amorphous Hf0.72Sr0.28O1.067N0.436
functional: r2SCAN
remark: a learned potential made the glass
ε(0): 17.8

amorphous 61.3ZrO2-15.6Ta2O5-16.2HfO2-6.9SrO (mol%)
functional: r²SCAN+rVV10
remark: a learned potential made the glass
mass density ρ_m: 6.724 g/cm³
modulus of elasticity: 114 GPa
mean cationic coordination number ⟨CN⟩: 6.34
average bond distance: 2.128 Å
per-atom formation energy: -3.47 eV atom⁻¹